At the LDA level, HgZnMg₆Se₆Te₂ in Cm shows a hole effective mass m_h* harmonically averaged over directions of 0.292 m_e. According to r2SCAN, lanthanum yttrium nitride (LaY₅N₆) in C2/m has a hole effective mass m_h* harmonically averaged over directions of 0.423 m_e, a VRH shear modulus G of 112.8 GPa, an E_Hill of 274.3 GPa, a Poisson's ratio (Hill) of 0.215, a polycrystalline longitudinal sound velocity of 7.185 km/s and an isotropic aggregate V_S of 4.328 km/s. According to rev-vdW-DF2, a freestanding sheet of InSiTe₃ in P3̄1m (2-layer-thick film) has a hole effective mass m_h* harmonically averaged over directions of 0.303 m_e. According to PBEsol, RbCsBr₂F₂ in I4mm (remark: doubtful) has a hole effective mass m_h* harmonically averaged over directions of 2.434 m_e.